Crystal; Space group; System; Functional; Remark; Result; measured
SiGe; R-3m; (0001)-plane biaxial strain: -0.75%; WC; -; "E_strain 1.539 meV per atom; average in-plane normal stress (+ tensile, − compressive) -1.497 GPa"; -
MoF3; R-3c; -; LDA; "not the ground state; doubtful: it relaxed to a cell whose proportions differ from the given one's by over 8%"; maximum local spin moment 2.467 Bohr magnetons; ordered moment = 3 μB (distorted ReO3 type, for Mo)